Computed values

SevenNet-0 (machine-learned potential) run on ordered InGa0.5Al0.5S3 (space group P-6m2) finished: formation energy per atom = -0.62 eV atom⁻¹
rVV10 run on Mo3SnS8 (space group P-6m2) (remark: doubtful: it includes the strain energy of another functional's geometry) finished: formation energy per atom = -0.68 eV atom⁻¹
PBE+D3(BJ) run on ordered InSe0.75S0.25 (space group P3m1) finished: hole conductivity effective mass (directional harmonic mean) = 0.136 mₑ, G_Hill = 15.85 GPa, VRH-averaged elastic modulus E = 40.25 GPa, C11 = 67.15 GPa, C12 = 23.48 GPa
SevenNet-l3i5 (machine-learned potential) run on Mn3Co3GaSn (space group P4mm) finished: frequency of the lowest Γ-point optical mode (negative values denote imaginary frequencies) = 99.42 cm⁻¹